Calculated properties

crystal; symmetry; functional; hole eff. mass (directional harmonic avg.) [mₑ]
LaH2I; R-3m; r2SCAN+rVV10; 1.400